When CaMnF6 [P312, No. 149] is calculated with PBEsol (remark: doubtful), the electron effective mass is 8.34 electron masses.